DFT results

With MACE-MPA-0 (machine-learned potential), we obtain for La3YSe6 (P3m1) a B0 of 52 GPa.